Relaxed structures from a DFT study of one Pb atom on free-standing monolayer 1H-MoSe2 with O in place of one Se of the upper face

They can include metastable forms and reference structures, such as a clean host or a free molecule. Learned potentials proposed many of the starting structures, and made any amorphous part.

A slab (Mo27OPbSe53), relaxed in r2SCAN+rVV10:
82
Lattice="14.8664 8.5831 0 -14.8664 8.5831 0 0 0 17" pbc="T T F"
Se -0.001 17.158 5.911
Se -1.661 2.849 6.098
Se 1.659 2.849 6.098
Se -0.001 5.714 6.142
Se -11.563 8.584 6.097
Se 11.561 8.584 6.097
Se -9.906 11.44 6.146
Se -0.001 11.428 6.144
Se 9.903 11.44 6.146
Se -4.958 14.297 6.141
Se -1.646 14.292 6.095
Se 1.644 14.292 6.095
Se 4.955 14.297 6.141
Se -6.611 5.718 6.159
Se -3.308 5.709 6.154
Se 3.306 5.709 6.154
Se 6.608 5.718 6.159
Se -8.263 8.58 6.154
Se -4.957 8.575 6.166
Se -1.656 8.57 6.158
Se 1.653 8.57 6.158
Se 4.955 8.574 6.166
Se 8.26 8.58 6.154
Se -6.604 11.436 6.158
Se -3.3 11.435 6.153
Se 3.297 11.435 6.153
Se 6.602 11.436 6.158
Mo -13.292 9.484 7.688
Mo 13.29 9.484 7.688
Mo -0.001 15.338 7.686
Mo -3.292 3.783 7.792
Mo -0.001 3.772 7.77
Mo 3.29 3.783 7.792
Mo -8.272 6.673 7.81
Mo -4.956 6.662 7.819
Mo -1.653 6.655 7.81
Mo 1.65 6.655 7.81
Mo 4.954 6.662 7.819
Mo 8.269 6.673 7.81
Mo -9.939 9.529 7.791
Mo -6.613 9.531 7.819
Mo -3.3 9.531 7.818
Mo -0.001 9.525 7.811
Mo 3.298 9.531 7.818
Mo 6.611 9.531 7.819
Mo 9.936 9.529 7.791
Mo -8.258 12.391 7.813
Mo -4.946 12.396 7.809
Mo -1.639 12.412 7.789
Mo 1.637 12.412 7.789
Mo 4.944 12.396 7.809
Mo 8.255 12.391 7.813
Mo -3.275 15.268 7.769
Mo 3.272 15.268 7.768
O -0.001 17.156 8.749
Se -1.606 2.755 9.427
Se 1.603 2.755 9.427
Se -11.672 8.582 9.427
Se 11.67 8.583 9.427
Se -1.592 14.386 9.426
Se 1.589 14.386 9.426
Se -6.618 5.715 9.471
Se -3.296 5.684 9.465
Se -0.001 5.673 9.453
Se 3.293 5.684 9.465
Se 6.616 5.715 9.472
Se -8.291 8.582 9.465
Se -4.956 8.575 9.475
Se -1.65 8.566 9.471
Se 1.647 8.566 9.471
Se 4.954 8.575 9.475
Se 8.288 8.582 9.465
Se -9.927 11.427 9.46
Se -6.602 11.443 9.471
Se 6.6 11.443 9.471
Se 9.924 11.427 9.46
Se -3.283 11.459 9.463
Se -0.001 11.453 9.458
Se 3.281 11.459 9.463
Se -4.921 14.317 9.452
Se 4.918 14.317 9.452
Pb -0.002 17.148 11.089

A slab (Mo27OPbSe53), relaxed in r2SCAN+rVV10:
82
Lattice="14.8664 8.5831 0 -14.8664 8.5831 0 0 0 17" pbc="T T F"
Se 0.013 17.144 5.389
Se -1.655 2.835 5.606
Se 1.666 2.83 5.615
Se 0.005 5.705 5.647
Se -11.56 8.574 5.614
Se 8.254 8.56 5.649
Se 11.571 8.572 5.621
Se 9.906 11.436 5.64
Se -4.963 14.272 5.634
Se -1.628 14.274 5.605
Se 1.641 14.281 5.616
Se 4.962 14.282 5.645
Se -6.605 5.704 5.669
Se -3.301 5.693 5.667
Se 3.309 5.695 5.665
Se 6.611 5.701 5.672
Se -8.259 8.564 5.666
Se -4.952 8.559 5.677
Se -1.651 8.558 5.671
Se 1.656 8.559 5.671
Se 4.954 8.56 5.674
Se -9.9 11.426 5.655
Se -6.603 11.418 5.671
Se -3.296 11.421 5.666
Se 0.004 11.412 5.654
Se 3.3 11.424 5.663
Se 6.607 11.421 5.668
Mo -1.52 0.885 7.192
Mo -13.311 9.453 7.202
Mo 0 15.361 7.201
Mo -3.291 3.76 7.303
Mo 0.003 3.768 7.273
Mo 3.3 3.769 7.305
Mo -4.951 6.646 7.33
Mo -1.644 6.641 7.321
Mo 1.653 6.641 7.32
Mo 4.956 6.649 7.329
Mo -8.269 6.656 7.32
Mo 8.28 6.66 7.315
Mo -9.932 9.52 7.306
Mo -6.609 9.513 7.331
Mo -3.297 9.517 7.33
Mo 0.002 9.515 7.325
Mo 3.302 9.521 7.329
Mo 6.615 9.512 7.323
Mo 9.91 9.533 7.284
Mo -8.256 12.373 7.325
Mo -4.946 12.384 7.318
Mo -1.629 12.396 7.303
Mo 1.638 12.395 7.304
Mo 4.948 12.385 7.317
Mo 8.266 12.376 7.32
Mo -3.283 15.218 7.259
Mo 3.286 15.25 7.273
O 0.01 17.149 8.223
Se -1.601 2.742 8.925
Se 1.614 2.745 8.919
Se -11.66 8.57 8.921
Se 11.655 8.57 8.882
Se -1.593 14.366 8.92
Se 1.593 14.368 8.918
Se -6.613 5.699 8.981
Se -3.289 5.665 8.974
Se 0.005 5.657 8.963
Se 3.297 5.671 8.976
Se 6.623 5.704 8.979
Se -8.286 8.564 8.976
Se -4.952 8.559 8.987
Se -1.646 8.551 8.983
Se 1.652 8.553 8.982
Se 4.959 8.562 8.984
Se 8.295 8.569 8.975
Se -9.923 11.413 8.974
Se -6.598 11.427 8.982
Se -3.281 11.445 8.974
Se 0.003 11.44 8.972
Se 3.288 11.447 8.974
Se 6.605 11.428 8.977
Se 9.929 11.405 8.972
Se -4.914 14.304 8.965
Se 4.922 14.303 8.962
Pb 11.279 8.572 11.611

A slab (Mo27OPbSe53), relaxed in r2SCAN+rVV10:
82
Lattice="14.8664 8.5831 0 -14.8664 8.5831 0 0 0 17" pbc="T T F"
Se 0.025 17.142 5.39
Se -1.638 2.836 5.622
Se 1.69 2.833 5.606
Se -3.287 5.714 5.649
Se 0.024 5.721 5.635
Se -11.548 8.581 5.617
Se 11.584 8.575 5.607
Se 9.915 11.429 5.641
Se -4.939 14.286 5.648
Se -1.618 14.285 5.616
Se 1.66 14.284 5.615
Se 4.979 14.288 5.646
Se -6.588 5.71 5.669
Se 3.327 5.703 5.667
Se 6.629 5.71 5.672
Se -8.244 8.572 5.664
Se -4.937 8.572 5.675
Se -1.633 8.566 5.673
Se 1.677 8.568 5.672
Se 4.977 8.568 5.678
Se 8.285 8.571 5.668
Se -9.882 11.433 5.655
Se -6.585 11.429 5.672
Se -3.278 11.429 5.666
Se 0.021 11.42 5.656
Se 3.319 11.43 5.667
Se 6.623 11.428 5.67
Mo 13.339 9.433 7.193
Mo -13.304 9.462 7.202
Mo 0.024 15.361 7.203
Mo -3.302 3.794 7.284
Mo 0.045 3.794 7.26
Mo 3.316 3.772 7.304
Mo -1.628 6.642 7.316
Mo -8.253 6.665 7.318
Mo -4.931 6.658 7.324
Mo 1.667 6.651 7.319
Mo 4.976 6.656 7.331
Mo 8.293 6.663 7.322
Mo -9.916 9.527 7.306
Mo -6.595 9.523 7.33
Mo -3.281 9.526 7.33
Mo 0.022 9.523 7.326
Mo 3.322 9.527 7.332
Mo 6.634 9.523 7.331
Mo 9.964 9.529 7.303
Mo -8.24 12.383 7.326
Mo -4.926 12.39 7.321
Mo -1.615 12.4 7.306
Mo 1.656 12.401 7.307
Mo 4.967 12.392 7.321
Mo 8.281 12.379 7.321
Mo -3.263 15.256 7.274
Mo 3.302 15.255 7.274
O 0.019 17.143 8.224
Se -1.595 2.764 8.883
Se 1.627 2.756 8.922
Se -11.648 8.579 8.919
Se 11.69 8.575 8.925
Se -1.571 14.372 8.92
Se 1.614 14.372 8.922
Se -4.914 2.841 8.973
Se -6.595 5.709 8.978
Se -3.274 5.674 8.976
Se 0.021 5.662 8.966
Se 3.313 5.678 8.975
Se 6.637 5.709 8.984
Se -8.27 8.572 8.976
Se -4.936 8.567 8.985
Se -1.629 8.554 8.98
Se 1.67 8.559 8.983
Se 4.978 8.568 8.988
Se 8.315 8.575 8.975
Se -9.907 11.419 8.974
Se -6.582 11.435 8.983
Se 0.02 11.447 8.975
Se 6.624 11.437 8.982
Se -3.264 11.451 8.977
Se 3.306 11.453 8.977
Se -4.898 14.31 8.964
Se 4.94 14.312 8.963
Pb -1.767 3.115 11.61

A slab (Mo27OPbSe53), relaxed in r2SCAN+rVV10:
82
Lattice="14.8664 8.5831 0 -14.8664 8.5831 0 0 0 17" pbc="T T F"
Pb -1.665 2.978 5.462
Se -0.006 17.142 7.946
Se -1.664 2.83 8.212
Se 1.654 2.83 8.167
Se -6.611 5.702 8.221
Se -3.31 5.691 8.214
Se -0.002 5.697 8.197
Se 3.301 5.693 8.217
Se 6.605 5.702 8.219
Se -11.574 8.575 8.166
Se -8.267 8.564 8.213
Se -4.96 8.56 8.226
Se -1.657 8.553 8.222
Se 1.651 8.557 8.22
Se 4.953 8.559 8.225
Se 8.264 8.565 8.216
Se 11.568 8.573 8.165
Se -9.909 11.425 8.204
Se -6.609 11.42 8.219
Se -3.302 11.421 8.213
Se -0.004 11.412 8.202
Se 3.296 11.421 8.213
Se 6.602 11.42 8.219
Se 9.903 11.428 8.204
Se -4.961 14.28 8.196
Se -1.641 14.278 8.166
Se 1.636 14.278 8.162
Se 4.956 14.28 8.194
Mo 0.023 3.782 9.845
Mo 13.318 9.422 9.769
Mo -13.325 9.453 9.758
Mo -3.287 15.248 9.825
Mo 3.279 15.246 9.821
Mo 0.002 15.353 9.755
Mo -3.326 3.784 9.873
Mo 3.292 3.764 9.857
Mo -4.955 6.649 9.881
Mo -1.652 6.635 9.873
Mo 1.643 6.642 9.872
Mo 4.951 6.648 9.879
Mo -8.276 6.656 9.868
Mo 8.269 6.654 9.868
Mo -9.94 9.518 9.854
Mo -6.618 9.514 9.878
Mo -3.305 9.518 9.878
Mo -0.002 9.515 9.873
Mo 3.298 9.518 9.878
Mo 6.61 9.515 9.878
Mo 9.938 9.522 9.857
Mo -8.264 12.375 9.873
Mo -4.95 12.382 9.868
Mo -1.638 12.392 9.854
Mo 1.632 12.393 9.853
Mo 4.943 12.384 9.867
Mo 8.256 12.372 9.876
O 0.006 17.131 10.786
Se -1.615 2.745 11.467
Se 1.615 2.741 11.484
Se -6.621 5.701 11.531
Se -3.3 5.682 11.538
Se -0.001 5.668 11.526
Se 3.291 5.67 11.525
Se 6.613 5.7 11.531
Se -11.667 8.566 11.469
Se -8.294 8.565 11.524
Se -4.961 8.563 11.535
Se -1.652 8.552 11.53
Se 1.647 8.554 11.531
Se 4.953 8.56 11.535
Se 8.287 8.564 11.523
Se 11.655 8.563 11.482
Se -9.928 11.411 11.522
Se -6.605 11.428 11.53
Se -3.288 11.444 11.524
Se -0.003 11.439 11.521
Se 3.281 11.445 11.523
Se 6.596 11.427 11.531
Se 9.913 11.41 11.535
Se -4.923 14.3 11.511
Se 4.915 14.302 11.51
Se -1.595 14.363 11.47
Se 1.593 14.362 11.47

A slab (Mo27OPbSe53), relaxed in r2SCAN+rVV10:
82
Lattice="14.8664 8.5831 0 -14.8664 8.5831 0 0 0 17" pbc="T T F"
Pb 11.469 8.577 5.461
Se -14.85 8.573 7.946
Se -1.642 2.833 8.165
Se 1.679 2.837 8.166
Se -6.59 5.711 8.219
Se -3.287 5.699 8.216
Se 0.018 5.712 8.196
Se 3.323 5.704 8.213
Se 6.629 5.714 8.222
Se -11.548 8.583 8.162
Se -8.245 8.574 8.213
Se -4.937 8.569 8.225
Se -1.637 8.568 8.219
Se 1.671 8.569 8.219
Se 4.972 8.571 8.226
Se 8.281 8.577 8.215
Se 11.583 8.583 8.213
Se -9.887 11.436 8.202
Se -6.586 11.43 8.22
Se -3.281 11.433 8.217
Se 0.017 11.424 8.204
Se 3.315 11.433 8.213
Se 6.622 11.43 8.222
Se 9.92 11.431 8.204
Se -4.937 14.291 8.197
Se -1.624 14.291 8.167
Se 1.652 14.291 8.166
Se 4.976 14.289 8.194
Mo -1.502 0.894 9.77
Mo 0.016 3.778 9.826
Mo -11.565 6.676 9.822
Mo -13.296 9.461 9.756
Mo -3.265 15.228 9.845
Mo 0.016 15.369 9.758
Mo -6.588 3.803 9.876
Mo -3.279 3.771 9.858
Mo 3.314 3.778 9.854
Mo -8.254 6.666 9.867
Mo -4.936 6.657 9.878
Mo -1.63 6.65 9.868
Mo 1.667 6.651 9.868
Mo 4.97 6.658 9.878
Mo 8.293 6.669 9.873
Mo -9.918 9.529 9.853
Mo -6.595 9.523 9.878
Mo -3.283 9.527 9.879
Mo 0.017 9.524 9.873
Mo 3.316 9.53 9.878
Mo 6.629 9.522 9.882
Mo 9.925 9.544 9.874
Mo -8.242 12.383 9.873
Mo -4.932 12.394 9.872
Mo -1.615 12.406 9.857
Mo 1.652 12.404 9.854
Mo 4.962 12.394 9.869
O -14.833 8.568 10.787
Se -4.926 2.849 11.535
Se -1.59 2.764 11.483
Se 1.629 2.755 11.47
Se -6.6 5.713 11.531
Se -3.275 5.68 11.523
Se 0.019 5.669 11.511
Se 3.31 5.681 11.524
Se 6.633 5.71 11.53
Se -11.643 8.578 11.471
Se -8.272 8.574 11.523
Se -4.938 8.569 11.535
Se -1.631 8.561 11.531
Se 1.666 8.562 11.53
Se 4.969 8.57 11.536
Se 8.295 8.572 11.539
Se 11.68 8.58 11.467
Se -9.909 11.422 11.521
Se -6.586 11.435 11.531
Se 0.019 11.448 11.523
Se 6.617 11.439 11.531
Se -3.267 11.453 11.525
Se 3.301 11.455 11.525
Se -4.91 14.305 11.526
Se 4.937 14.314 11.51
Se -1.567 14.369 11.484
Se 1.613 14.376 11.47

A slab (Mo27OPbSe53), relaxed in r2SCAN+rVV10:
82
Lattice="14.8664 8.5831 0 -14.8664 8.5831 0 0 0 17" pbc="T T F"
Pb 0.049 0.068 5.349
Se -0.001 0 8.081
Se -1.666 2.846 8.283
Se 1.663 2.845 8.284
Se 4.961 2.864 8.322
Se -9.914 5.722 8.314
Se -6.611 5.724 8.335
Se -3.307 5.716 8.33
Se -0.002 5.719 8.314
Se 3.304 5.716 8.33
Se 6.607 5.724 8.336
Se 9.911 5.722 8.314
Se -11.571 8.601 8.284
Se -8.265 8.587 8.331
Se -4.957 8.582 8.342
Se -1.655 8.579 8.335
Se 1.652 8.579 8.335
Se 4.954 8.582 8.342
Se 8.261 8.587 8.33
Se 11.567 8.6 8.284
Se -6.606 11.443 8.336
Se -3.3 11.444 8.33
Se -0.002 11.435 8.321
Se 3.296 11.444 8.33
Se 6.602 11.443 8.335
Se 9.902 11.448 8.322
Se -1.635 14.3 8.283
Se 1.632 14.301 8.283
Mo -1.569 0.904 9.888
Mo 1.565 0.904 9.889
Mo -0.002 3.783 9.944
Mo 11.588 6.69 9.943
Mo 3.275 15.273 9.944
Mo -0.001 15.356 9.888
Mo -3.297 3.792 9.973
Mo 3.294 3.792 9.973
Mo 6.607 3.814 9.991
Mo -8.273 6.679 9.985
Mo -4.956 6.669 9.994
Mo -1.651 6.662 9.985
Mo 1.648 6.662 9.985
Mo 4.952 6.669 9.995
Mo 8.27 6.679 9.985
Mo -9.936 9.54 9.973
Mo -6.615 9.537 9.995
Mo -3.301 9.54 9.994
Mo -0.002 9.535 9.99
Mo 3.298 9.54 9.994
Mo 6.611 9.537 9.994
Mo 9.932 9.54 9.973
Mo -4.947 12.405 9.985
Mo -1.639 12.415 9.973
Mo 1.635 12.415 9.972
Mo 4.944 12.405 9.985
Mo 8.257 12.398 9.99
O 14.865 8.582 10.871
Se -1.615 2.776 11.598
Se 1.611 2.776 11.599
Se 4.94 2.852 11.639
Se -6.618 5.724 11.647
Se -3.295 5.694 11.642
Se -0.002 5.678 11.627
Se 3.292 5.695 11.642
Se 6.615 5.724 11.647
Se 9.946 5.743 11.627
Se -11.656 8.591 11.599
Se -8.289 8.587 11.642
Se -1.651 8.573 11.647
Se 1.647 8.573 11.647
Se 8.285 8.587 11.642
Se 11.653 8.591 11.598
Se 9.923 11.435 11.638
Se -6.602 11.45 11.647
Se -3.287 11.465 11.642
Se -0.002 11.459 11.638
Se 3.284 11.465 11.642
Se 6.599 11.45 11.647
Se 4.917 14.326 11.627
Se -1.6 14.38 11.597
Se 1.596 14.38 11.597
Se -4.957 8.582 11.65
Se 4.954 8.582 11.651

A slab (Mo27OPbSe53), relaxed in r2SCAN+rVV10:
82
Lattice="14.8664 8.5831 0 -14.8664 8.5831 0 0 0 17" pbc="T T F"
Pb 0.013 0.241 5.352
Se -0.001 0.023 8.077
Se -4.964 2.885 8.319
Se -1.665 2.866 8.28
Se 1.663 2.866 8.28
Se 4.962 2.885 8.319
Se -9.914 5.743 8.312
Se -6.61 5.745 8.333
Se -3.307 5.737 8.328
Se -0.001 5.74 8.312
Se 3.304 5.737 8.328
Se 6.608 5.745 8.333
Se 9.911 5.743 8.312
Se -11.571 8.622 8.281
Se -8.264 8.608 8.328
Se -4.957 8.603 8.339
Se -1.655 8.6 8.332
Se 1.652 8.6 8.332
Se 4.954 8.603 8.339
Se 8.262 8.608 8.328
Se 11.568 8.622 8.282
Se -6.605 11.464 8.333
Se -3.3 11.465 8.327
Se -0.001 11.455 8.318
Se 3.297 11.465 8.327
Se 6.603 11.464 8.333
Se -1.636 14.321 8.28
Se 1.633 14.321 8.28
Mo -1.568 0.926 9.887
Mo 1.565 0.926 9.887
Mo -0.001 3.804 9.941
Mo -11.591 6.711 9.941
Mo 11.588 6.711 9.941
Mo -0.001 15.377 9.883
Mo -6.61 3.835 9.988
Mo -3.297 3.813 9.971
Mo 3.294 3.813 9.971
Mo 6.607 3.836 9.988
Mo -8.273 6.7 9.983
Mo -4.955 6.69 9.992
Mo -1.651 6.683 9.982
Mo 1.648 6.683 9.982
Mo 4.953 6.69 9.992
Mo 8.27 6.7 9.983
Mo -9.935 9.561 9.971
Mo -6.614 9.558 9.992
Mo -3.301 9.561 9.991
Mo -0.001 9.556 9.987
Mo 3.298 9.561 9.991
Mo 6.612 9.558 9.992
Mo 9.933 9.561 9.971
Mo -4.947 12.426 9.982
Mo -1.638 12.436 9.969
Mo 1.636 12.436 9.969
Mo 4.944 12.426 9.982
O -0.001 0.02 10.868
Se -1.615 2.797 11.596
Se 1.612 2.797 11.596
Se -4.943 2.873 11.636
Se 4.94 2.873 11.636
Se -6.618 5.745 11.645
Se -3.295 5.716 11.639
Se -0.001 5.699 11.624
Se 3.292 5.716 11.639
Se 6.616 5.745 11.645
Se -9.95 5.764 11.624
Se 9.947 5.764 11.624
Se -11.656 8.612 11.596
Se -8.288 8.608 11.639
Se -4.957 8.603 11.648
Se -1.65 8.594 11.644
Se 1.648 8.594 11.644
Se 4.954 8.603 11.648
Se 8.286 8.608 11.639
Se 11.654 8.612 11.596
Se -6.602 11.471 11.645
Se -3.286 11.486 11.638
Se -0.001 11.48 11.635
Se 3.284 11.486 11.638
Se 6.599 11.472 11.645
Se -1.599 14.401 11.593
Se 1.596 14.401 11.594

A slab (Mo27OPbSe53), relaxed in r2SCAN+rVV10:
82
Lattice="14.8664 8.5831 0 -14.8664 8.5831 0 0 0 17" pbc="T T F"
Se 0.081 0.233 6.516
Se 1.67 3.188 6.589
Se -2.11 14.016 6.635
Se 5.173 14.164 6.722
Se -1.668 2.907 6.751
Se 4.926 2.865 6.775
Se 9.721 5.646 6.823
Se -6.547 5.65 6.818
Se -3.304 5.708 6.812
Se 6.533 5.712 6.817
Se -0.038 5.848 6.772
Se 3.297 5.836 6.791
Se -8.279 8.532 6.799
Se -5.012 8.515 6.82
Se 8.272 8.545 6.846
Se -11.597 8.56 6.767
Se -1.692 8.606 6.83
Se 1.634 8.649 6.838
Se 4.965 8.603 6.837
Se -3.45 11.32 6.84
Se -6.694 11.385 6.82
Se 3.338 11.425 6.842
Se 6.667 11.366 6.836
Se 9.934 11.385 6.83
Se 1.867 14.222 6.783
Se 11.602 8.538 6.862
Se -0.056 11.47 6.882
Mo 1.614 1.435 8.27
Mo 1.413 16.165 8.315
Mo -1.518 1.027 8.381
Mo 0 3.922 8.389
Mo 3.282 3.902 8.416
Mo -11.195 6.464 8.441
Mo -9.933 9.539 8.424
Mo -3.28 3.799 8.466
Mo 6.529 3.792 8.469
Mo -8.194 6.612 8.471
Mo -4.949 6.622 8.486
Mo 8.15 6.634 8.501
Mo 11.301 6.562 8.517
Mo -1.679 6.698 8.472
Mo 1.626 6.729 8.463
Mo 4.925 6.703 8.486
Mo -3.398 9.45 8.499
Mo -6.67 9.476 8.478
Mo 3.322 9.545 8.505
Mo 6.635 9.497 8.509
Mo 9.944 9.493 8.498
Mo -0.042 9.552 8.504
Mo -1.846 12.229 8.533
Mo -5.089 12.321 8.502
Mo 1.678 12.335 8.503
Mo 5.046 12.349 8.495
Mo 8.302 12.341 8.494
Pb -0.818 15.033 8.642
O 0.209 0.4 9.355
Se -11.706 8.58 9.973
Se 4.872 2.841 10.096
Se -1.578 2.857 10.089
Se 1.62 3.031 10.122
Se -3.287 5.688 10.14
Se -0.024 5.768 10.11
Se 3.269 5.766 10.123
Se -8.33 8.548 10.115
Se 1.633 8.606 10.145
Se 11.694 8.573 10.085
Se -6.728 11.375 10.147
Se 9.964 11.399 10.145
Se 1.837 14.328 10.105
Se -9.726 5.622 10.22
Se 9.695 5.64 10.19
Se -6.559 5.664 10.152
Se 6.511 5.686 10.155
Se -5.032 8.506 10.156
Se 8.284 8.543 10.165
Se -1.693 8.572 10.154
Se 4.958 8.582 10.167
Se -3.481 11.289 10.183
Se 3.342 11.437 10.167
Se 6.668 11.383 10.168
Se -0.036 11.452 10.151
Se -2.18 13.964 10.484
